Task: estimate the RPBE + Boltzmann transport with electron-phonon scattering result for AuLa in Cmcm, no. 63 (cell edges ordered a < c < b) (remark: the same calculation in r2SCAN missed its lab check on Hall coefficients for a constant mean free path).
Answer: weak-field ordinary Hall coefficient at 295 K with the magnetic field along the a axis -3.02 ×10⁻¹⁰ m³/C, ordinary low-field Hall coefficient R_H for B ∥ b at 295 K (negative for electrons) -3.46 ×10⁻¹⁰ m³/C, 295 K low-field ordinary Hall coefficient (B along c, electrons negative, holes positive) -2.91 ×10⁻¹⁰ m³/C, low-field ordinary Hall constant at 295 K, averaged over field directions (positive if hole-like) -3.13 ×10⁻¹⁰ m³/C and lattice-scattering-limited Hall mobility at 295 K based on averages over directions 12 cm² V⁻¹ s⁻¹

Q: What does LAK + Boltzmann transport with a constant mean free path give for LaCuSb2 in P4/nmm (r2SCAN structure) (remark: the same calculation in r2SCAN missed its lab check; without dispersion, so weakly bound layers or chains may lie too far apart; the mean Hall coefficient's sign depends on the scattering that is assumed; so anisotropic that a polycrystal's value can lie far from the mean)?
A: The weak-field ordinary Hall coefficient at 295 K with the magnetic field along the a axis is 11.4 ×10⁻¹⁰ m³/C, the 295 K low-field ordinary Hall coefficient (B along c, electrons negative, holes positive) is 5.79 ×10⁻¹⁰ m³/C and the low-field ordinary Hall constant at 295 K, averaged over field directions (positive if hole-like) is 9.56 ×10⁻¹⁰ m³/C.

Q: What does r²SCAN + Boltzmann transport with a constant relaxation time give for hexagonal AlPdY in P-62m, no. 189 (geometry optimized at the r²SCAN level) (remark: this method missed its lab check on Hall coefficients for a constant mean free path; may not be converged; so anisotropic that a polycrystal's value can lie far from the mean)?
A: The weak-field ordinary Hall coefficient at 295 K with the magnetic field along the a axis is 2.18 ×10⁻¹⁰ m³/C, the 295 K low-field ordinary Hall coefficient (B along c, electrons negative, holes positive) is 0.408 ×10⁻¹⁰ m³/C and the low-field ordinary Hall constant at 295 K, averaged over field directions (positive if hole-like) is 1.59 ×10⁻¹⁰ m³/C.

Task: estimate the HSE06 + Boltzmann transport with a constant relaxation time result for Ni3P in I-4, no. 82 (geometry optimized at the r²SCAN level) (remark: the same calculation in r2SCAN missed its lab check on Hall coefficients for a constant mean free path; so anisotropic that a polycrystal's value can lie far from the mean).
Answer: weak-field ordinary Hall coefficient at 295 K with the magnetic field along the a axis 0.386 ×10⁻¹⁰ m³/C, 295 K low-field ordinary Hall coefficient (B along c, electrons negative, holes positive) 1.40 ×10⁻¹⁰ m³/C and low-field ordinary Hall constant at 295 K, averaged over field directions (positive if hole-like) 0.723 ×10⁻¹⁰ m³/C